DFT results

TlScGeI6 in No. 149 by r²SCAN+rVV10 -> conduction-band effective mass 4.90 mₑ